Simulation summary

compound  symmetry  case  method  remark  result
β-Si3N4  P63/m  Mg on Si's site next to Mg on Si's site, charge -2, C1 symmetry, local vibrational mode: the highest of 2 found about its light atoms, mostly of atoms other than the defect's Mg  r²SCAN  the defect has a further local mode, which wasn't calculated; further local modes may be missing  harmonic frequency 1252 1/cm; harmonic wavenumber after ¹⁴N → ¹⁵N isotope substitution at an N site 1.92 Å from the defect Mg atom 1228 1/cm
diamond-cubic germanium  Fd3̄m  H interstitial defect, at the measured lattice, charge -1, C3v symmetry, local vibrational mode: the highest of 2, mainly a stretch of Ge-H  RPBE  the cell may be too small  harmonic vibrational frequency (64-site supercell, single k-point) 1353 1/cm
Q³ α-cristobalite SiO₂(101) surface (4.9 SiOH nm⁻²)  -  band of the O-H stretch of OH bonded to Si (2 modes per cell) at the reacting site before the step O-H* + GaMe3 → O-GaMe2* + CH4, 1.6 nm² per periodic cell  PBEsol  such values missed their lab check in r2SCAN+rVV10  harmonic freq. (intensity-weighted avg.) 3588 1/cm
elemental silicon-I  -  complex formed by a Ni interstitial defect and a C substitutional, charge 0, Cs symmetry, local vibrational mode: the highest of 3 found about its light atoms  RPBE at r2SCAN's lattice  further local modes may be missing  harmonic vibrational frequency (64-site supercell, single k-point) 614 1/cm
4H-carborundum  -  complex formed by N on the C site and a C antisite on the Si site, 4H polytype, charge +1, Cs symmetry, local vibrational mode: the 2nd highest of 3  HSE06 at r2SCAN's lattice  may lie within the host's longitudinal optical band  harmonic frequency 1026 1/cm
adsorbate-free Ru(0001)  -  band of the in-plane vibration of H bonded to three Ru (the higher in wavenumber of 2 such; one mode per cell) at the reacting site before the step OMe* + H* → MeOH (earlier: MeOH dissociates at a bond to H), 1.0 nm² per periodic cell  rev-vdW-DF2  such values missed their lab check in r2SCAN+rVV10  harmonic vibrational frequency 784 1/cm
GaN(0001) covered by 3/4 ML OH + 1/4 ML H₂O at Ga atop sites  -  band of the O-H stretch of hydrogen-bonded OH2 bonded to Ga (the 2nd highest in wavenumber of 5 such; one mode per cell), 1.0 nm² per periodic cell  PBEsol  the slab has an unscreened polarization field  harmonic vibrational frequency 2825 1/cm
gaseous CFClBr⁻  -  singlet, anion of: bromochlorofluoromethyl radical  ωB97X-D3(BJ)  -  harm. freq. (mode 1/6, ascending) 160 1/cm; harm. freq. (mode 2/6, ascending) 227 1/cm; harm. freq. (mode 3/6, ascending) 351 1/cm; harm. freq. (mode 4/6, ascending) 489 1/cm; harm. freq. (mode 5/6, ascending) 575 1/cm; harm. freq. (mode 6/6, ascending) 965 1/cm
H-terminated Si₀.₅Ge₀.₅(100)-(2×1) (one H per dimer atom)  -  loss peak (mostly the Ge-H stretch of GeH bonded to three Si) in the infrared difference spectrum (after less before, reacting groups only, field normal to the surface, 20 cm-1 line width) of the step Si-H* + MoO2Cl2 → Si-MoO2Cl* + HCl, 1.2 nm² per periodic cell  r2SCAN+rVV10  one random arrangement of the alloy; the product may have lower forms  harmonic vibrational frequency 2066 1/cm
rutile titanium(IV) oxide  -  complex formed by a H interstitial defect and an O vacancy, charge +1, C2v symmetry, local vibrational mode: the 2nd highest of 2  PBEsol at r2SCAN's lattice  the perfect host has unstable modes in r2SCAN; the H fills the vacancy  harmonic vibrational frequency (78-site supercell, single k-point) 925 1/cm
hydroxylated wurtzite ZnO(0001), with 5.6 bridging OH per nm²  -  band of the skeletal bend at Mo bonded to Cl and four O (mixed with the Zn-O stretch of O bonded to Mo and Zn; the higher in wavenumber of 2 such; one mode per cell) at the reacting site after the step O-H* + MoO2Cl2 → O-MoO2Cl* + HCl, 1.1 nm² cell  rev-vdW-DF2  such values missed their lab check in r2SCAN+rVV10; the slab has an unscreened polarization field; the product may have lower forms  harmonic vibrational frequency 399 1/cm
monoclinic hafnium(IV) oxide  P2₁/c  complex formed by Sn on the Hf site and C on the O site, charge +2, at a 3-fold site of O, C1 symmetry, local vibrational mode: the highest of 3  r²SCAN  its lab check passed, but had no case like this  harmonic frequency 1118 1/cm; vibrational frequency in the harmonic approximation with the defect's C labelled as ¹³C rather than ¹²C 1085 1/cm; harmonic frequency ω with an O atom 1.39 Å away from the defect's C labeled as ¹⁸O instead of ¹⁶O 1110 1/cm